Calculations on KNaSi₂O₅ in P2₁/c (at 600 K) with r2SCAN yield a lattice thermal conductivity within one 100 nm grain (a) of 2.2 W/(m K), a lattice thermal conductivity within one 100 nm grain (b) of 1.0 W/(m K) and a lattice thermal conductivity within one 100 nm grain (c) of 0.93 W/(m K).
Calculations on InSbSe4 in P2/m with r²SCAN+rVV10 yield a formation energy of -0.34 eV per atom.
Calculations on orthorhombic LuFeO3 in Pnma (at 300 K) with r²SCAN+U yield a lattice thermal conductivity (a) of 4.9 W/(m K), a lattice thermal conductivity (b) of 4.2 W/(m K) and a lattice thermal conductivity (c) of 4.8 W/(m K).
With r2SCAN, we obtain for RhTaO₄ in I4₁md a largest shear thickness coupling k2 of 1.0 %, a largest clamped film e31f of 0.79 C/m² and a largest harvesting figure of 2.8 GPa.
With r2SCAN, we obtain for BaPd₂Si₂ in Cmcm a plasma energy (a) of 3.0 eV, a plasma energy (b) of 3.8 eV and a plasma energy (c) of 3.4 eV.
Calculations on Sr2FeMoO6 in Fm-3m with r2SCAN yield a formation energy of -2.59 eV per atom.
Calculations on Ba₃Te₂Se in P-3m1 with r²SCAN+rVV10 yield a rms displacement along one axis at 0 K (Ba) of 0.041 Å, a rms displacement along one axis at 0 K (Te) of 0.042 Å and a rms displacement along one axis at 0 K (Se) of 0.048 Å.
Calculations on Au₃P₁₁ in Cm with r²SCAN+SOC (remark: The undoped crystal's own electrons and holes change the coefficient by 10 μV/K or more up to 10¹⁸ per cm³ at 900 K, and the second set's often at heavier doping and lower temperature too. Those values hang on the gap, and on giving electrons and holes the same relaxation time. r2SCAN usually makes a gap too narrow. HSE06 gives these bands a gap of 1.06 eV) yield a undoped Seebeck coefficient with scattering by density of states (600 K) of 542 μV/K and a undoped Seebeck coefficient with scattering by density of states (900 K) of 371 μV/K.
With r2SCAN, we obtain for La3AgSiS7 in P63 an elastic constant (C11) of 110 GPa, an elastic constant (C12) of 38.2 GPa, an elastic constant (C13) of 47.2 GPa, an elastic constant (C33) of 117 GPa and an elastic constant (C44) of 33.3 GPa.
With r2SCAN, we obtain for K₂PtC₂ in P-3m1 a highest polar longitudinal frequency of 558 cm-1.
Calculations on TiV₂MoO₆ in R3 with r²SCAN+U and HSE06 yield a static dielectric constant of 20.9.
With r2SCAN, we obtain for Ho₂OSeF₂ in P6₃/m a mean phonon frequency (Ho) of 131 cm-1, a mean phonon frequency (O) of 443 cm-1, a mean phonon frequency (Se) of 152 cm-1 and a mean phonon frequency (F) of 298 cm-1.
Calculations on Ba₄GeP₄ in P-43n with r²SCAN+rVV10 yield a rms displacement along one axis at 0 K (Ba) of 0.041 Å, a rms displacement along one axis at 0 K (Ge) of 0.041 Å and a rms displacement along one axis at 0 K (P) of 0.056 Å.
With r2SCAN, we obtain for DyPd2Si2 in I4/mmm a superconducting temperature at other mu star without 4f moments (0.10) of 0.59 K and a superconducting temperature at other mu star without 4f moments (0.16) of 0.00 K.
Calculations on hole carriers in SrSnS₂ in Cm with r²SCAN+SOC (remark: The undoped crystal's own electrons and holes change the coefficient by 10 μV/K or more up to 10¹⁸ per cm³ at 900 K, and the second set's often at heavier doping and lower temperature too. Those values hang on the gap, and on giving electrons and holes the same relaxation time. r2SCAN usually makes a gap too narrow. HSE06 gives these bands a gap of 0.82 eV) yield a Seebeck coefficient at 600 K (doping 1e+18 per cm³) of 445 μV/K, a Seebeck coefficient at 600 K (doping 1e+19 per cm³) of 254 μV/K and a Seebeck coefficient at 600 K (doping 1e+20 per cm³) of 110 μV/K.
Calculations on Ca3Al2O6 in I4/mmm (at 300 K) with r2SCAN yield a cubic forces at classical thermal displacements percent of harmonic of 13, a four phonon percent of heat carrying phonons scattering of 14 and a tunnelling percent of conductivity of 11.
Calculations on mobile electrons in ordered Ga₀.₂₅Al₀.₇₅N in Cm with HSE06+SOC yield a Seebeck coefficient at 300 K (doping 1e+18 per cm³) of -332 μV/K, a Seebeck coefficient at 300 K (doping 1e+19 per cm³) of -151 μV/K and a Seebeck coefficient at 300 K (doping 1e+20 per cm³) of -41 μV/K.
Calculations on mobile electrons in Ag₂AlBSe₄ in I-4 with HSE06+SOC yield a Seebeck coefficient at 600 K (doping 1e+18 per cm³) of -353 μV/K, a Seebeck coefficient at 600 K (doping 1e+19 per cm³) of -170 μV/K and a Seebeck coefficient at 600 K (doping 1e+20 per cm³) of -52 μV/K.
With r2SCAN, we obtain for La2SiO4(CO3) in P-1 (at 600 K) a lattice thermal conductivity (a) of 1.5 W/(m K), a lattice thermal conductivity (b) of 1.4 W/(m K) and a lattice thermal conductivity (c) of 1.3 W/(m K).
With HSE06+SOC, we obtain for holes in alpha-cristobalite GeO2 in P41212 a highest power factor over relaxation time (300 K) of 7.4 ×10¹⁰ W/(m K² s), a highest power factor over relaxation time (600 K) of 17 ×10¹⁰ W/(m K² s) and a highest power factor over relaxation time (900 K) of 20 ×10¹⁰ W/(m K² s).
Calculations on SiAsS₃ in C2/m with r²SCAN+rVV10 yield a nearest neighbours (Si–S) of 2.12 Å and a nearest neighbours (As–S) of 2.54 Å.
Calculations on holes in KAuTe in P63/mmc with r²SCAN+SOC (remark: The undoped crystal's own electrons and holes change the coefficient by 10 μV/K or more up to 10²⁰ per cm³ at 300 K, up to 10²⁰ at 600 K and up to 10²⁰ at 900 K, and the second set's often at heavier doping and lower temperature too. Those values, of which some even have their sign reversed, hang on the overlap, and on giving electrons and holes the same relaxation time. r2SCAN can close a real gap) yield a highest power factor over relaxation time (300 K) of 6.6 ×10¹⁰ W/(m K² s), a highest power factor over relaxation time (600 K) of 22 ×10¹⁰ W/(m K² s) and a highest power factor over relaxation time (900 K) of 38 ×10¹⁰ W/(m K² s).
Calculations on Sc 2p3/2 in ScCu₂Si₂ in I4/mmm with HSE06 yield a binding energy from the Fermi level of 398.71 eV.
Calculations on hole carriers in yttrium sesquichloride in C2/m with HSE06+SOC (remark: The holes are so heavy that they may hop rather than move in bands, which the calculation assumes) yield a highest power factor over relaxation time (300 K) of 8.7 ×10¹⁰ W/(m K² s), a highest power factor over relaxation time (600 K) of 11 ×10¹⁰ W/(m K² s) and a highest power factor over relaxation time (900 K) of 11 ×10¹⁰ W/(m K² s).